## IrRhSi2 (P21/m), 1 + 1 superlattice
PET-OMat-S (machine-learned potential) results
heat of formation: -0.8 eV per atom

## Ir3Hf2 (I4/mmm, no. 139)
DFT (PBEsol) results
atomic volume: 17 Å³/atom

## Cu3Pd2Ni2Mn (P4mm, no. 99), 1/1 superlattice
PBEsol+SOC results
electronic density of states near the Fermi level (within about 0.4 eV): 0.956 states/eV per atom
maximum spin magnetic moment on a single atom: 3.311 μ_B
maximum absolute local orbital moment: 0.014 μ_B

## Zn2Eu2SiGe (P-6m2, no. 187), 1/1 superlattice
MACE-MPA-0 (machine-learned potential) results
compression modulus: 50 GPa

## AlScCu2O4 (R-3m, no. 166), 1/1 superlattice
r2SCAN meta-GGA results
energy at which optical absorption first reaches 10 per micrometre: 2.584 eV
reflectance at 589 nm: 19.45 %
index of refraction n for 589 nm light: 2.578
extinction coefficient at 589 nm: 0.000
index of refraction n for 193 nm light: 1.790
extinction coefficient at 193 nm: 0.836

## CsLaS2 (R-3m)
r2SCAN meta-GGA results
remark: doubtful
direction-averaged hole mass mh (harmonic mean): 0.845 m_e

## CuCo4W (F-43m, no. 216)
PET-OMat-S (machine-learned potential) results
heat of formation: 0.1 eV per atom

## Cu3NiPt4 (P4/mmm, no. 123)
DFT (PBEsol) results
heat of formation: -0.1 eV per atom

## Ba2GaNbO6 (Fm-3m)
DD-RSH-CAM results
computed band gap Eg: 5.9 eV

## IrNiGe2 (Pmc2_1, no. 26), 1/1 superlattice
DFT (PBEsol) results
reflectance at 589 nm: 48.97 %
index of refraction n for 589 nm light: 3.407
extinction coefficient at 589 nm: 2.699
index of refraction n for 193 nm light: 1.670
extinction coefficient at 193 nm: 2.516

## Zn2CdMgSe4 (Pmm2, no. 25)
r2SCAN meta-GGA results
computed band gap Eg: 1.8 eV

## Ga4AsPSb2 (R-3m), 2 + 2 superlattice
DFT (PBEsol) results
electronic density of states near the Fermi level (within about 0.4 eV): 0.453 states/eV per atom

## AlGa (C2/m), 2 + 2 superlattice
r2SCAN meta-GGA results
atomic volume: 18 Å³/atom

## HgAgHf4N2 (P-6m2, no. 187), 1/1 superlattice
HSE12+SOC results
atomic volume: 16 Å³/atom

## Zn2SSe (I-42d, no. 122)
r2SCAN meta-GGA results
atomic volume: 21 Å³/atom

## Zn2Au2YMg (P-3m1, no. 164)
SevenNet-l3i5 (machine-learned potential) results
C44: 12.13 GPa
polycrystalline Poisson's ratio ν (Hill average): 0.401
vL (polycrystal): 3.424 km/s
transverse sound velocity vt of the polycrystalline aggregate: 1.394 km/s
θD^el: 173.9 K

## TiSe2 (Fd-3m, no. 227)
PBEsol+DMFT results
largest lasting magnetic moment of any d shell in the paramagnetic regime: 0.065 μ_B
largest instantaneous d-shell moment m_inst: 1.457 μ_B

## MnPtNi6 (P4/mmm), 1 + 1 superlattice
HSE06 hybrid DFT results
magnetic moment: 1.2 μ_B/atom

## 3R-TaS2 (R3m, no. 160)
r2SCAN+D3(BJ) results
theoretical density: 6.984 g/cm3
nearest-neighbor distance averaged over all atoms: 2.466 angstrom
lattice constant a: 3.321 angstrom
length of lattice vector c: 18.30 angstrom
average bond length from S to its 3 closest atoms: 2.467 angstrom
experiment: a = 3.32, c = 17.9 Å (3R); TaS2 (phase not stated): density = 6.86 g/cm³

## zircon-type VGdO4
DFT (PBEsol) results
maximum spin magnetic moment on a single atom: 6.876 μ_B

## GeSeS (Pmmn, no. 59), 4/4 superlattice
r2SCAN+D3(BJ) results
heat of formation: -0.3 eV per atom

## tetragonal VLaO4 (I4_1/amd, no. 141)
WC results
average electron effective mass: 1.12 m_e

## ReNdGe (P4/nmm, no. 129)
r2SCAN+SOC results
computed band gap Eg: 0.0 eV

## cubic Laves phase Cr2Hf
optB88-vdW results
heat of formation: -0.1 eV per atom